When K5PS (P4/mmm) is calculated with SevenNet-l3i5 (machine-learned potential), the elastic constant C44 is 10.81 GPa, the Poisson's ratio (Hill average) is 0.263, the longitudinal speed of sound in a polycrystal is 3.982 km/s, the transverse speed of sound in a polycrystal is 2.260 km/s and the elastic Debye temperature is 233.8 K.
When SnGe2C (R3m) is calculated with PET-OMAD-S (machine-learned potential), the elastic constant C44 is 40.48 GPa, the Poisson's ratio (Hill average) is 0.259, the Vickers hardness (empirical estimate) is 7.693 GPa, the longitudinal speed of sound in a polycrystal is 5.111 km/s, the transverse speed of sound in a polycrystal is 2.916 km/s and the elastic Debye temperature is 360.8 K.
We ran SevenNet-l3i5 (machine-learned potential) on Sc2ZrGa (P4/mmm) and found that its elastic constant C44 is 20.78 GPa, its Poisson's ratio (Hill average) is 0.340, its longitudinal speed of sound in a polycrystal is 4.187 km/s, its transverse speed of sound in a polycrystal is 2.062 km/s and its elastic Debye temperature is 245.7 K.
We ran PET-OMat-S (machine-learned potential) on Mg2NiCu (P4/mmm) and found that its elastic constant C44 is 63.26 GPa and its Poisson's ratio (Hill average) is 0.322.